Simulation summary

clean (110) surface of molybdenum, reaction OctSH → C8H17S* + H* (by S-H scission; OctSH = 1-octanethiol), 1.54 nm² supercell, gas pressure 10 Pa by transition-state theory on optB88-vdW//r²SCAN+rVV10 (remark: r2SCAN+rVV10 missed its lab check on sticking probabilities; an upper limit; no saddle was found) -> log10 of the reactive sticking probability at 250 °C 0.0